Computed values

HSE06 + spin-orbit coupling gives holes in CaNbO2N in Pmc21, #26 a Seebeck coefficient at 300 K (doping 1e+18 per cm³) of 605 μV/K, a Seebeck coefficient at 300 K (doping 1e+19 per cm³) of 407 μV/K, a Seebeck coefficient at 300 K (doping 1e+20 per cm³) of 218 μV/K and a Seebeck coefficient at 300 K (doping 1e+21 per cm³) of 70 μV/K.
r2SCAN meta-GGA gives rhombohedral perovskite LaGaO3 (at 300 K) a lattice thermal conductivity (a) of 3.1 W/(m K), a lattice thermal conductivity (b) of 3.1 W/(m K) and a lattice thermal conductivity (c) of 4.0 W/(m K).
r2SCAN + spin-orbit coupling predicts that electrons in CaGaTaO5 in C2/c, #15 has a Seebeck coefficient at 900 K (doping 1e+18 per cm³) of -696 μV/K, a Seebeck coefficient at 900 K (doping 1e+19 per cm³) of -498 μV/K, a Seebeck coefficient at 900 K (doping 1e+20 per cm³) of -308 μV/K and a Seebeck coefficient at 900 K (doping 1e+21 per cm³) of -158 μV/K.
r2SCAN meta-GGA predicts that PbPa2O6 in P-3m1, #164 has an energy of formation of -3.3 eV per atom.
r2SCAN+U gives MgVO3 in P-1, #2 an energy of formation of -2.7 eV per atom.
r2SCAN+U predicts that rhodonite (MnSiO3) in P-1, #2 (at 300 K) has a lattice thermal conductivity (a) of 2.0 W/(m K), a lattice thermal conductivity (b) of 1.9 W/(m K) and a lattice thermal conductivity (c) of 2.0 W/(m K).
r2SCAN meta-GGA predicts that Mg2ZnBN3 in P63/mmc, #194 (at 600 K) has a median speed (heat carriers along the best direction) of 2.8 km/s and a median lifetime (heat carriers along the best direction) of 4.7 ps.
r2SCAN + spin-orbit coupling gives electrons in Ba4P2O in Cmce a Seebeck coefficient at 600 K (doping 1e+18 per cm³) of -508 μV/K, a Seebeck coefficient at 600 K (doping 1e+19 per cm³) of -312 μV/K, a Seebeck coefficient at 600 K (doping 1e+20 per cm³) of -135 μV/K and a Seebeck coefficient at 600 K (doping 1e+21 per cm³) of -55 μV/K.
r2SCAN+U gives AgCoIrF6 in P-31c a rms displacement along one axis at 298 K (Ag) of 0.123 Å, a rms displacement along one axis at 298 K (Co) of 0.120 Å, a rms displacement along one axis at 298 K (Ir) of 0.106 Å and a rms displacement along one axis at 298 K (F) of 0.145 Å.
r2SCAN + spin-orbit coupling predicts that electrons in SrLa2O4 in Cmcm, #63 has a Seebeck coefficient at 300 K (doping 1e+18 per cm³) of -484 μV/K, a Seebeck coefficient at 300 K (doping 1e+19 per cm³) of -290 μV/K, a Seebeck coefficient at 300 K (doping 1e+20 per cm³) of -119 μV/K and a Seebeck coefficient at 300 K (doping 1e+21 per cm³) of -30 μV/K.
r2SCAN and r2SCAN+rVV10 predicts that CdZnSe2 in Cm, #8 has a static permittivity of 10.
HSE06 + spin-orbit coupling gives WTe2 in P-6m2, #187 a undoped Seebeck coefficient with scattering by density of states (600 K) of 416 μV/K and a undoped Seebeck coefficient with scattering by density of states (900 K) of 304 μV/K.